Calculated properties

In2S2Te (Immm) was studied in TM, where its calculated bandgap equals 0.00 eV.